DFT results

Calculations on the band of the antisymmetric C-H stretch of CH3 bonded to Si (6 modes per cell) at the reacting site before the step O-SiMe3* + HfCl4 → O-HfCl3* + SiMe3Cl (earlier: SiMe3(NMe2) binds at O-H and loses NMe2 as HNMe2) on α-cristobalite SiO2(101) surface with 4.9 single silanol groups per nm² (1.6 nm² surface cell) with r2SCAN+rVV10 (remark: not checked against measurements) yield an IR band intensity per simulation cell (electric field along the surface normal) of 17 km/mol.